Computed values

CCSD(T)//ωB97X-D3(BJ) predicts that the gas-phase ion-pair formation e⁻ + iPr-fmd → (CH3)2CHNCH⁻ + NiPr⁺ (rearranged) + e⁻ (parent molecule: the neutral radical of the N,N'-diisopropylformamidinato ligand) (remark: not checked against measurements) has a thermochemical threshold at 0 K of 9.47 eV.
LAK on r2SCAN geometries predicts that a Ga atom (bonded to 4 O; to 5 O without the defect; 3.25 Å from the defect) at interstitial H (charge -1; as a hydroxyl; nearest metals Ga at 2.5 Å, In at 2.8 Å, Zn at 3.1 Å, Ga at 3.2 Å and Zn at 5.4 Å) in amorphous InGaZnO4 of low density (5.24 g/cm³) (remark: such values missed their lab check; a learned potential made the glass; it may ionize in a larger cell; metals trap two of the electrons, and in HSE06 such forms are almost never as stable as charge +1; includes a lasting rearrangement of the glass; the sign means little, as η is near 1) has a ⁷¹Ga quadrupolar coupling constant C_Q of 22.0 MHz.
HSE06 hybrid DFT predicts that polar o-ZrO2 co-doped on the cation sublattice with Y (12.5%) and Ta (12.5%) (stress-free, one quasi-random Zr24Y4Ta4O64 cell, single domain, axis 1 the long one and 3 along the polarization as counted from fluorite) (remark: not checked against measurements) has a second-order elastic constant C44 of 84 GPa, a second-order elastic constant C55 of 70 GPa and a second-order elastic constant C66 of 113 GPa.
HSE06 (relaxed in HSE06) gives O at an interstitial site in amorphous In-Zn oxide (In:Zn = 5:1 at. ratio) (at a site where it rests at charge 0 as a peroxide ion, with O bonded to Zn at 2.05 Å, In at 2.30 Å, In at 2.37 Å, and O bonded to In at 2.12 Å, In at 2.23 Å, In at 2.39 Å) (remark: a learned potential made the glass; not checked against measurements, and a related check on crystals missed; the RPA puts such levels lower in energy; one site in one model) a (0/−2) level's depth below the conduction band minimum of 0.58 eV.
PBE0-D3(BJ)//ωB97X-D3(BJ) predicts that the gas-phase electron-impact dissociative ionization Rh(SiH3)(CO)2 + e⁻ → SiH3⁺ + Rh(CO)2 + 2e⁻ (remark: not checked against measurements) has a thermochemical threshold at 0 K of 11.01 eV.
PBE0-D3(BJ) gives the gas-phase reaction Ru(tmm)(CO)3 → Ru(CO)3 + tmm (tmm: trimethylenemethane) (remark: not checked against measurements; a species has a lower, rearranged form) a reaction enthalpy at 298 K of 418.9 kJ mol⁻¹ and a ΔS at 298 K and 1 bar of 215 J/(mol K).
HSE06 hybrid DFT gives polar orthorhombic (Pca21) HfO2 with Nd on 6.25% of the cation sites and compensating vacancies on 1.56% of the O sites (stress-free, one quasi-random Hf30Nd2O63 cell) (remark: not checked against measurements) a Hill average of the bulk modulus, K_H of 204 GPa and a Hill-averaged shear modulus of 105 GPa.
optB88-vdW//rev-vdW-DF2 gives CH3NCC(CH2)O(ads) → CH3NC(ads) + CH2CO(ads) on δ-Ni2Si(100) with Ni termination, axes b < a < c (remark: the same calculation in rev-vdW-DF2 missed its lab check) an activation barrier relative to the adsorbed reactant of 0.92 eV.
DD-PBE0 gives N on O's site in amorphous In-Ga-Zn oxide (In:Ga:Zn = 1:3:2) (at an O site originally bonded to Ga at 1.84 Å, Zn at 1.98 Å, Ga at 2.01 Å, Zn at 2.16 Å, Fermi level at the conduction band minimum, against ½N2 and ½O2) (remark: a learned potential made the glass; not checked against measurements, and a related check on crystals missed; one site in one model) an E_form, charge state +1 of 5.76 eV and an E_form, charge state -1 of 2.73 eV.
r2SCAN-D4//ωB97X-D3(BJ) predicts that gaseous Mo(CH2SiH2CH2SiH2N(CH3)2)(N(CH3)2)3 has a singlet–triplet gap (E_T − E_S) of 0.4 kJ mol⁻¹.
r2SCAN meta-GGA gives the carbon interstitial in gold dialuminide (Fm-3m) (most stable site, C next to 4 Al and 1 Au) a C Bader charge of -2.38 e and a C Bader volume of 18.2 Å³.
transition-state theory on ωB97M-V//r2SCAN+rVV10 gives SiH2Cl2 adsorbed on H-terminated Ge(100)-(2×1), one H per surface dimer atom (1.28 nm² cell) (remark: not checked against measurements) a 150 °C rate constant for desorption as the intact molecule, as log10(k/s⁻¹) of 12.1 and a 250 °C rate constant for desorption as the intact molecule, as log10(k/s⁻¹) of 12.8.
r2SCAN on r2SCAN+rVV10 geometries predicts that the reaction Si-O + H2 → Si-H + H-O of one molecule with one Si-O bond in amorphous HfSiO4 (at one 1.6 Å bond picked for a low product, with the attacked Si bonded to 4 O, and the leaving O to 2 Si at an angle of 130° to the bond) (remark: barely checked against measurements; a learned potential made the glass; probably about 0.2 eV too low, to judge by coupled cluster on molecules; the search is unsure in glasses with a metal; the attacked bond doesn't fully break) has an E(TS) − E(free molecule) − E(empty glass) of 1.72 eV and an E_act with respect to the molecule's most favorable state next to the bond of 1.68 eV.
r2SCAN on r2SCAN+rVV10 geometries gives a Y atom (bonded to 15 C) of gaseous tris(ethylcyclopentadienyl)yttrium (Y(EtCp)3) (isolated molecule) a ground-state QTAIM charge of Y of 1.93 e and a Bader charge on Y in the core-hole state, including the charge of the hole of 1.98 e.
optB88-vdW//rev-vdW-DF2 predicts that the elementary step *ZnCl → *Zn + *Cl on Ru(0001) (remark: this method puts whole depositions too far uphill) has a Δ_rE for separately adsorbed species of -0.55 eV.
optB88-vdW//rev-vdW-DF2 gives the bond scission of adsorbed CH2CHCH2 that gives CH2CCH2* and H* on molybdenum (321) (remark: the same calculation in rev-vdW-DF2 missed its lab check) an activation barrier relative to the adsorbed reactant of 1.03 eV.
r2SCAN meta-GGA predicts that Al on Si's site next to Si on N's site in β-Si3N4 (P63/m) (charge +2, on the N site with 3 Si at 1.73 Å, atom: N with 2 Si at 1.72 to 1.73 Å and 1 Al at 1.81 Å, 1.8 Å from the defect) has a N Bader charge q (ground state) of -2.28 e and a Δq_Bader(N) relative to the pristine bulk of 0.03 e.
harmonic transition-state theory on r2SCAN+rVV10//rev-vdW-DF2 gives the reaction SiC* → C* + Si* on Co/Si-terminated CoSi(100) (remark: the same calculation in rev-vdW-DF2 missed its lab check on barriers; the slab's lower magnetic state isn't used) a log10 k_fwd (s⁻¹) at 200 °C of 1.5, a log10 k_fwd (s⁻¹) at 300 °C of 3.5 and a log10 k_fwd (s⁻¹) at 400 °C of 4.8.
transition-state theory on r2SCAN+rVV10 gives the reaction O-[C3H9Si]* + HfCp2Me2 → O-Hf(C5H5)2Me* + [C3H9Si]Me (HfCp2Me2 = bis(cyclopentadienyl)dimethylhafnium) at a full inhibitor layer of (dimethylamino)trimethylsilane (bound by SiMe3(NMe2) + H* → SiC3H9* + C2H7N; 2.5 per nm²), less one molecule per cell, on amorphous HfO2 with 6.7 OH per nm² (1.19 nm² cell, gas at 10 Pa) (remark: not checked against measurements; a higher saddle may lie on the way; an unconfirmed saddle; one patch of a glass that a learned potential made; with estimated vibrations) a log10(A / s⁻¹) for the reaction from the adsorbed state at 250 °C of 11.2 and a lg(k/s⁻¹) for the reaction starting from the adsorbed state, 250 °C of -20.2.
RPBE at r2SCAN's lattice predicts that the hydrogen interstitial next to an aluminum substitutional on zirconium in hafnium zirconate (Pc) (polar orthorhombic phase, Hf and Zr in alternate (001) planes, charge 0, C1 symmetry, local vibrational mode: the highest of 2 found about its light atoms, mainly a stretch of O-H) (remark: further local modes may be missing; rough, as the stretch pulls hard on its neighbours) has an ω_harm of 3350 1/cm.
B3LYP-D4/C-PCM predicts that the rupture of the Ge–N linkage of Ge(OH)3-NH2, a molecular model of the oxidised germanium nitride surface, by the F⁻ anion in aqueous medium (3 further explicit waters, etchant at 1 mol/L, associative path) (remark: this method missed its lab check) has a free energy rise between the two structures that determine the ωB97M-V barrier (25 °C) of 37.1 kJ mol⁻¹.
DLPNO-CCSD(T)/CBS//B3LYP-D4 plus ωB97M-V/SMD solvation with no outer waters predicts that the aqueous equilibrium [NbOF3(H2O)2] + HF ⇌ [NbF4(OH)(H2O)] + H2O (remark: not checked against measurements, and ωB97M-V/SMD's mean absolute error on binding constants is 8.1 log units) has a log K_eq at 25 °C of -3.2.
r2SCAN meta-GGA predicts that a beryllium substitutional on indium in cubic indium monoarsenide (F-43m) (charge -1) has an off-centre shift of beryllium relative to the lattice site of 0.00 Å.
r2SCAN ΔSCF on HSE06 geometries predicts that an O atom (bonded to 3 Hf at 1.97 to 2.27 Å; 3.6 Å into the amorphous HfO2 from the SiO2/HfO2 interface nearest the channel's lower face) in a stack of HfO2/SiO2 bilayer on (001)-oriented Si0.75Ge0.25 epitaxially strained to the Si lattice (remark: atoms' shifts narrowly missed their lab check; one small model of the interface; the alloy is an ordered stand-in; a final state kept from drawing electrons into an empty level; includes this model's interface dipole) has an O 1s XPS chemical shift referenced to the mean line in the interior of the amorphous SiO2 above the channel of -1.37 eV.
r2SCAN meta-GGA predicts that the hydrogen interstitial next to a boron substitutional on silicon in alpha-quartz silicon(IV) oxide (charge 0, C1 symmetry, local vibrational mode: the 5th highest of 7, in a phonon gap) has a fraction of the mode's kinetic energy on an O atom 1.37 Å from the defect's B (smaller fraction of 2 such atoms) of 0.05, a fraction of the mode's kinetic energy on a nearby Si atom (3rd largest contribution among 4 such atoms) of 0.05 and a normalized kinetic energy distribution (KED) weight of the Si atom contributing 4th most to the mode out of 4 nearby of 0.02.
ωB97X-D3(BJ) predicts that the transition state of the gas-phase oxidative addition WCp2 + SiH2Cl2 → WH(SiHCl2)Cp2 (singlet path) (remark: spin-contaminated) has a r(Si–H) for the bond being broken of 1.48 Å, a MBO of the breaking Si–H bond of 0.85, a forming W–Si bond length of 3.30 Å, a Mayer bond order of the developing tungsten–silicon bond of 0.16, a forming W–H bond length of 2.41 Å and a Mayer bond order of the developing tungsten–hydrogen bond of 0.09.
rev-vdW-DF2 predicts that CHOH adsorbed on Al/Sc-terminated Al3Sc(111) has a d(C_ads–Al_surf), shortest of 2.10 Å, a d(C_ads–Sc_surf), shortest of 2.29 Å, a d(O_ads–Sc_surf), shortest of 2.20 Å, a C–H bond length in the adsorbate of 1.10 Å, a C–O bond length in the adsorbate of 1.48 Å and an O–H bond length in the adsorbate of 0.98 Å.
ωB97M-V//ωB97X-D3(BJ) gives the gas-phase dissociative electron attachment e⁻ + TiCpF → TiCp + F⁻ (remark: not checked against measurements; a ground state's spin is unsure) a thermochemical threshold at 0 K of 3.42 eV.
transition-state theory on optB88-vdW//r2SCAN+rVV10 predicts that the reaction HfCp(NMe2)3 → Hf(C5H5)(NMe2)2* + NMe2* (HfCp(NMe2)3 = (cyclopentadienyl)tris(dimethylamido)hafnium) at a full inhibitor layer of butanoic acid (bound by nPrCOOH → C4H7O* + O* + ½ H2; 4.0 per nm²) on clean W(110) (1.48 nm² cell, gas at 10 Pa) (remark: not checked against measurements; from a constrained structure, not a true saddle; the final products' energy is unknown; with estimated vibrations) has a common logarithm of the net per-site reaction rate in s⁻¹ at 150 °C, competition from other reactions ignored of -32.1, a common logarithm of the net per-site reaction rate in s⁻¹ at 250 °C, competition from other reactions ignored of -27.2 and a common logarithm of the net per-site reaction rate in s⁻¹ at 350 °C, competition from other reactions ignored of -24.0.
r2SCAN+rVV10 gives the reaction Si-N + H2O → Si-OH + H-N of one molecule with one Si-N bond in amorphous SiOCN with 11% H (modelled as Si40O40N18C10H14) (at the bond with the lowest transition state found) (remark: barely checked against measurements; the glass is a bond-switching model; probably about 0.2 eV too low, to judge by coupled cluster on molecules; the attacked bond doesn't fully break) an E_act with respect to the molecule's most favorable state next to the bond of 0.78 eV.
HSE06 (partly with r2SCAN force constants) + T-matrix and Boltzmann transport predicts that a manganese substitutional on aluminum in wurtzite aluminium nitride (neutral, 4 unpaired electrons, 1e20 defects/cm³) (remark: the same calculation in r2SCAN missed its lab check; leaves out scattering by the defect's spin or reorientation) has a κ_L (⊥ c, 300 K) of 147 W/mK and a c-axis lattice thermal conductivity κ_L at 300 K of 152 W/mK.
r2SCAN+rVV10 predicts that an Sc_Al–O_N complex at the 180° domain wall lying in the (10-10) plane of wurtzite AlN (the zigzag inversion boundary IDB*, charge +1, defect at (0.333, 0.667, 0) and (-0.333, 0.333, 0) of the non-polar parent's cell, one defect per 185 Å² of wall, wall moving held flat) (remark: not checked against measurements) has a pristine-wall migration barrier for the same area of wall of 6.034 eV.